Computed values

Compound	Symmetry	Theory	Result
triclinic Cl$_8$CsPb$_2$Ti	No. 2	r²SCAN+U+rVV10	electric field gradient V$_{zz}$ at Cs 3.71 ×10²¹ V/m²; (V$_{xx}$ − V$_{yy}$)/V$_{zz}$ at the Cs site 0.88; modulus of the cesium nuclear quadrupole coupling e²Qq/h 0.308 MHz; highest Cs NQR frequency 0.060 MHz; electric field gradient V$_{zz}$ at Pb -13.9 ×10²¹ V/m²; (V$_{xx}$ − V$_{yy}$)/V$_{zz}$ at the Pb site 0.47
Hf2Mn3Al	P63/mmc	r2SCAN	electric field gradient V$_{zz}$ at Hf 2.55 ×10²¹ V/m²; (V$_{xx}$ − V$_{yy}$)/V$_{zz}$ at the Hf site 0.55; modulus of the hafnium nuclear quadrupole coupling e²Qq/h 208 MHz; highest Hf NQR frequency 43.1 MHz; electric field gradient V$_{zz}$ at Mn 3.14 ×10²¹ V/m²; (V$_{xx}$ − V$_{yy}$)/V$_{zz}$ at the Mn site 0.25
tetragonal CaCu$_4$Si$_3$	No. 123	r2SCAN	ρλ along the worst axis 12.5 ×10⁻¹⁶ Ω m²
hexagonal B$_6$C$_3$Th$_2$Y	No. 191	r2SCAN	imaginary part of the interband dielectric function at 3 eV 12; imaginary part of the interband dielectric function at 5 eV 8.4
CsKReS4	P21/m	r²SCAN+rVV10	electronic DOS at the Fermi energy 0.43 per eV per atom
hexagonal Au$_7$Ca$_3$Sn$_3$	No. 176	r2SCAN	Drude plasma frequency 3.86 eV; root mean square (RMS) electron velocity on the Fermi surface 5.59 ×10⁵ m/s; λ × ρ$_0$ 20.7 ×10⁻¹⁶ Ω m²; minimum plasma frequency 3.31 eV; ω$_p$,max 4.11 eV; ρ × λ (best axis) 19.0 ×10⁻¹⁶ Ω m²
orthorhombic Ga$_{10}$NiPr$_3$	No. 47	r2SCAN	number of electrons in occupied 4p states per Ga atom 2.2; DOS-weighted average of E − E$_F$ over occupied Ga 4p states -3.27 eV
Rb3Ac2BiS6	C2/m	r²SCAN+rVV10	average electron effective mass 0.75 m_0